Computed values

With ωB97M-V//ωB97X-D3(BJ), we obtain for gaseous AsH2I (name: iodoarsine) (remark: not checked against measurements; the ion may have a lower form) an adiabatic ionization energy (AIE) of 9.32 eV.
With CCSD(T)//ωB97X-D3(BJ), we obtain for gaseous GaMe2(nPr) (name: dimethyl(propyl)gallium) (remark: not checked against measurements) an adiabatic ionization energy (AIE) of 8.17 eV.
Calculations on gaseous IrF2Cl (name: chlorodifluoroiridium) with PBE0-D3(BJ)//ωB97X-D3(BJ) (remark: not checked against measurements; a ground state's spin is unsure) yield an adiabatic ionization energy (AIE) of 10.30 eV, an adiabatic electron affinity EA_ad of 2.98 eV and an E(neutral) − E(anion) at the anion's equilibrium geometry of 3.27 eV.
With r2SCAN-D4//ωB97X-D3(BJ), we obtain for gaseous GeFCl3 (name: trichlorofluorogermane) (remark: not checked against measurements) an adiabatic ionization energy (AIE) of 11.40 eV, a VEA of 0.59 eV, an adiabatic electron affinity EA_ad of 2.05 eV and an E(neutral) − E(anion) at the anion's equilibrium geometry of 3.60 eV.
With B2GP-PLYP-D3(BJ)//ωB97X-D3(BJ), we obtain for gaseous CFClBr2 (name: dibromochlorofluoromethane) (remark: not checked against measurements) an adiabatic ionisation potential (AIP) for forming the rearranged cation of 10.32 eV, a VEA of 0.16 eV, an adiabatic electron affinity EA_ad of 1.32 eV and an E(neutral) − E(anion) at the anion's equilibrium geometry of 2.81 eV.
With PBE0-D3(BJ)//ωB97X-D3(BJ), we obtain for gaseous Se(NEtMe)(OH) (name: (ethylmethylamido)(hydroxo)selenium) (remark: not checked against measurements; the ion is at best metastable) an adiabatic ionization energy (AIE) of 7.52 eV.
Calculations on gaseous CBr2I2 (name: dibromodiiodomethane) with CCSD(T)//ωB97X-D3(BJ) (remark: not checked against measurements) yield an adiabatic ionisation potential (AIP) for forming the rearranged cation of 9.15 eV, a VEA of 1.21 eV, an adiabatic electron affinity EA_ad of 1.89 eV and an E(neutral) − E(anion) at the anion's equilibrium geometry of 2.57 eV.
Calculations on gaseous Si(CH2Ph)F2 (name: (benzyl)difluorosilicon) with ωB97M-V//ωB97X-D3(BJ) (remark: not checked against measurements) yield an adiabatic ionisation potential (AIP) for forming the rearranged cation of 6.66 eV.
With ωB97M-V//ωB97X-D3(BJ), we obtain for gaseous CH3OCF2 (remark: not checked against measurements) an adiabatic ionization energy (AIE) of 7.11 eV.
With r2SCAN-D4//ωB97X-D3(BJ), we obtain for gaseous PH2Br (name: bromophosphine) (remark: not checked against measurements) an adiabatic ionization energy (AIE) of 9.33 eV, an adiabatic electron affinity EA_ad of 1.10 eV and an E(neutral) − E(anion) at the anion's equilibrium geometry of 2.50 eV.
Calculations on gaseous ZnMe(tBu) (name: (tert-butyl)(methyl)zinc) with r2SCAN-D4//ωB97X-D3(BJ) (remark: not checked against measurements) yield an adiabatic ionization energy (AIE) of 7.48 eV.
Calculations on gaseous HiPr-fmd (name: N,N'-diisopropylformamidine) with r2SCAN-D4//ωB97X-D3(BJ) yield an adiabatic ionization energy (AIE) of 7.61 eV.